DFT results

Ga5BAs6 in Pmm2 by r2SCAN meta-GGA → lowest zone-centre optic mode frequency (negative when imaginary) 62.41 cm⁻¹, directionally averaged lattice thermal conductivity κL at 300 K 25.01 W/m·K, direction-averaged lattice contribution to the thermal conductivity at 300 K with every element isotopically pure 25.49 W/m·K
Zr2MoAu in Fm-3m by PET-OMat-S (machine-learned potential) → lowest zone-centre optic mode frequency (negative when imaginary) 124.3 cm⁻¹
SiO2 in Ibam, at 6 GPa by rVV10 → lowest zone-centre optic mode frequency (negative when imaginary) 249.1 cm⁻¹
Mg2Hg2Se3Te in R3m by GGA-PBEsol → lowest zone-centre optic mode frequency (negative when imaginary) 18.26 cm⁻¹
arsenopyrite-type FeAsTe by HISS → lowest zone-centre optic mode frequency (negative when imaginary) 110.4 cm⁻¹
HfNi2Si2 in I4/mmm, at 10 GPa by HSE06 hybrid DFT → lowest zone-centre optic mode frequency (negative when imaginary) 158.4 cm⁻¹
CdZn2S2Se in I-4m2, at 1 GPa by GGA-PBEsol → lowest zone-centre optic mode frequency (negative when imaginary) 56.70 cm⁻¹, directionally averaged lattice thermal conductivity κL at 300 K 12.04 W/m·K, lattice contribution to the thermal conductivity normal to the c axis at 300 K 13.11 W/m·K, direction-averaged lattice contribution to the thermal conductivity at 300 K with every element isotopically pure 12.54 W/m·K
PtSeSO8 in Cm, +1.6% biaxial strain in the (010) plane by PET-OMat-S+D3(BJ) (machine-learned potential) → lowest zone-centre optic mode frequency (negative when imaginary) 47.09 cm⁻¹
orthorhombic Sb2Se3, -3% biaxial strain in the (100) plane by DFT-LDA → lowest zone-centre optic mode frequency (negative when imaginary) 10.41 cm⁻¹
Ni3AuSn2 in P-3m1 by PET-OMat-S (machine-learned potential) → lowest zone-centre optic mode frequency (negative when imaginary) 56.46 cm⁻¹
1T-HfTe2, at 0.5 GPa by rev-vdW-DF2 → lowest zone-centre optic mode frequency (negative when imaginary) 90.60 cm⁻¹
KInH2F4 in I422 by r2SCAN meta-GGA → lowest zone-centre optic mode frequency (negative when imaginary) -70.96 cm⁻¹